Si0.9Zr0.1O2 gate dielectric on 4H-SiC by r2SCAN with hybrid band edges (remark: a learned potential made the glass; this method failed a lab check: barrier for electrons) -> conduction band discontinuity (barrier for electrons) 2.698 eV
Ti3O(0001) on top of Ti3B4(001) by r2SCAN+rVV10 -> work of separation (WoS) 3.43 J m⁻², shortest interatomic distance across the interface 2.57 Å, contact potential across the interface 0.92 eV